First-principles data

| Crystal | Space group | Functional | Result | observed |
|---|---|---|---|---|
| Li4MgGe2S7 | Cc, monoclinic | r2SCAN shifted to the HSE06 gap | refractive index at long wavelengths 2.08; electronic permittivity 4.35; refractive index at 589 nm 2.16; birefringence at long wavelengths 0.020; birefringence at 589 nm 0.027; Abbe number 21 | - |
| Na2BaTi2Si4O14 | Ima2 | r2SCAN shifted to the HSE06 gap | refractive index at long wavelengths 1.73; electronic permittivity 2.99; refractive index at 589 nm 1.75; birefringence at long wavelengths 0.096; birefringence at 589 nm 0.104; Abbe number 42 | refractive index 1.732 (batisite, at 589 nm, middle principal value) |
| Al2(Se2O5)(SeO3)2 | Pc, monoclinic | r2SCAN shifted to the HSE06 gap | refractive index at long wavelengths 1.85; electronic permittivity 3.42; refractive index at 589 nm 1.88; birefringence at long wavelengths 0.102; birefringence at 589 nm 0.113; Abbe number 34 | - |
| CuTi2O5 | C2/c, monoclinic | r2SCAN shifted to the HSE06 gap | refractive index at long wavelengths 2.25; electronic permittivity 5.05; refractive index at 589 nm 2.32; birefringence at long wavelengths 0.057; birefringence at 589 nm 0.067; Abbe number 22 | - |
| Ra2MgP2 | Cmc21 | r2SCAN+rVV10 shifted to the HSE06 gap | refractive index at long wavelengths 2.79; electronic permittivity 7.79; refractive index at 589 nm 3.35; birefringence at long wavelengths 0.102; birefringence at 589 nm 0.219; onset of direct absorption at 1 per μm 1.70 eV | - |
| KTlPb2Br6 | R3, rhombohedral | r2SCAN+rVV10 shifted to the HSE06 gap | refractive index at long wavelengths 2.08; electronic permittivity 4.31; refractive index at 589 nm 2.19; birefringence at long wavelengths 0.041; birefringence at 589 nm 0.048; Abbe number 12 | - |
| C8H10N4O2 | P-1 | r2SCAN+rVV10 shifted to the HSE06 gap | refractive index at long wavelengths 2.02; electronic permittivity 4.09; refractive index at 589 nm 2.39; birefringence at long wavelengths 1.043; birefringence at 589 nm 1.793; onset of direct absorption at 1 per μm 2.55 eV | - |
| BaS3 (barium trisulfide) | P2_12_12, orthorhombic | r2SCAN+rVV10 shifted to the HSE06 gap | refractive index at long wavelengths 2.35; electronic permittivity 5.54; refractive index at 589 nm 2.61; birefringence at long wavelengths 0.429; birefringence at 589 nm 0.684; onset of direct absorption at 1 per μm 2.14 eV | - |
| K2MgP2S6 | P21/c | r2SCAN+rVV10 shifted to the HSE06 gap | refractive index at long wavelengths 2.08; electronic permittivity 4.33; refractive index at 589 nm 2.15; birefringence at long wavelengths 0.180; birefringence at 589 nm 0.198; Abbe number 22 | - |
| Pb3O2(CO3) | Pnma, orthorhombic | r2SCAN+rVV10 shifted to the HSE06 gap | refractive index at long wavelengths 2.18; electronic permittivity 4.77; refractive index at 589 nm 2.27; birefringence at long wavelengths 0.144; birefringence at 589 nm 0.174; Abbe number 19 | - |
| LiDyO2 | Pnma | r2SCAN shifted to the HSE06 gap | refractive index at long wavelengths 1.84; electronic permittivity 3.38; refractive index at 589 nm 1.87; birefringence at long wavelengths 0.067; birefringence at 589 nm 0.072; Abbe number 46 | - |
| Sn2P2S6 | R-3 | r2SCAN+rVV10 shifted to the HSE06 gap | refractive index at long wavelengths 2.82; electronic permittivity 7.94; refractive index at 589 nm 3.17; birefringence at long wavelengths 0.442; birefringence at 589 nm 0.623; onset of direct absorption at 1 per μm 2.51 eV | Sn2P2S6 (Pc): refractive index 2.8 (single crystal, at 1313 nm) |
| delafossite PrCuO2 | - | r2SCAN shifted to the HSE06 gap | refractive index at long wavelengths 2.04; electronic permittivity 4.18; refractive index at 589 nm 2.13; birefringence at long wavelengths 0.129; birefringence at 589 nm 0.163; Abbe number 16 | - |
| YHO (yttrium hydride oxide) | R-3m, rhombohedral | r2SCAN shifted to the HSE06 gap | refractive index at long wavelengths 2.02; electronic permittivity 4.07; refractive index at 589 nm 2.07; birefringence at long wavelengths 0.049; birefringence at 589 nm 0.055; Abbe number 29 | - |
| C6H8O5 | P2/c, monoclinic | r2SCAN+rVV10 shifted to the HSE06 gap | refractive index at long wavelengths 1.75; electronic permittivity 3.08; refractive index at 589 nm 1.80; birefringence at long wavelengths 0.337; birefringence at 589 nm 0.383; Abbe number 23 | - |
| ordered GeTe0.75Se0.25 | R3m, rhombohedral | r2SCAN+rVV10 shifted to the HSE06 gap | refractive index at long wavelengths 5.83; electronic permittivity 34.0; refractive index at 589 nm 4.81; birefringence at long wavelengths 0.471; birefringence at 589 nm 0.502; onset of direct absorption at 1 per μm 0.57 eV | - |
| Li3Pm2TbSe6 | C2/m, monoclinic | r2SCAN shifted to the HSE06 gap | refractive index at long wavelengths 2.49; electronic permittivity 6.20; refractive index at 589 nm 2.68; birefringence at long wavelengths 0.110; birefringence at 589 nm 0.148; onset of direct absorption at 1 per μm 3.25 eV | - |
| KMnICl2 | P2_1/m, monoclinic | r2SCAN+U+rVV10 shifted to the HSE06 gap | refractive index at long wavelengths 1.75; electronic permittivity 3.08; refractive index at 589 nm 1.79; birefringence at long wavelengths 0.062; birefringence at 589 nm 0.071; Abbe number 31 | - |
| CaNi2Fe(PO4)3 | Imma, orthorhombic | r2SCAN+U shifted to the HSE06 gap | refractive index at long wavelengths 1.77; electronic permittivity 3.12; refractive index at 589 nm 1.80; birefringence at long wavelengths 0.017; birefringence at 589 nm 0.031; Abbe number 26 | - |
| Ni3MoO4(TeO3)2 | P2_12_12_1, orthorhombic | r2SCAN+U shifted to the HSE06 gap | refractive index at long wavelengths 2.04; electronic permittivity 4.16; refractive index at 589 nm 2.10; birefringence at long wavelengths 0.074; birefringence at 589 nm 0.083; Abbe number 23 | - |
| Na2Ce2Br7 | Imm2, orthorhombic | r2SCAN+U shifted to the HSE06 gap | refractive index at long wavelengths 2.33; electronic permittivity 5.41; refractive index at 589 nm 2.36; birefringence at long wavelengths 0.751; birefringence at 589 nm 1.358; onset of direct absorption at 1 per μm 1.19 eV | - |
| Rb4AuOBr | I4mm, tetragonal | r2SCAN+rVV10 shifted to the HSE06 gap | refractive index at long wavelengths 1.81; electronic permittivity 3.29; refractive index at 589 nm 1.91; birefringence at long wavelengths 0.066; birefringence at 589 nm 0.263; onset of direct absorption at 1 per μm 1.63 eV | - |
| Rb3CeHo2S6 | C2/m, monoclinic | r2SCAN+rVV10 shifted to the HSE06 gap | refractive index at long wavelengths 2.00; electronic permittivity 3.99; refractive index at 589 nm 2.05; birefringence at long wavelengths 0.075; birefringence at 589 nm 0.086; Abbe number 27 | - |
| NaAuCl6 | C2/m, monoclinic | r2SCAN+rVV10 shifted to the HSE06 gap | refractive index at long wavelengths 1.81; electronic permittivity 3.27; refractive index at 589 nm 1.88; birefringence at long wavelengths 0.405; birefringence at 589 nm 0.476; Abbe number 14 | - |